Simulation summary

4H-carborundum (space group P6₃mc), complex formed by a boron-on-silicon substitution and interstitial carbon, in its lowest form at each charge; r2SCAN (remark: not checked against measurements); defect relaxation volume in charge state +1 at E_F = E_VBM: 2.3 Å³; relaxation volume ΔV_rel of the +1 charge state, Fermi energy at the conduction band edge: 2.7 Å³; linear strain dependence of the formation energy under in-plane biaxial tension on (001), defect charge +1, Fermi level pinned at the valence band edge: -127 meV/%; lowest slope of formation energy vs. tensile strain among defect orientations, uniaxial stress along [100], charge +1, Fermi level at the valence band maximum: -113 meV/%; max. dE_f/dε over orientations (uniaxial stress ∥ [100], tensile ε > 0, q = +1, E_F = E_VBM): 74 meV/%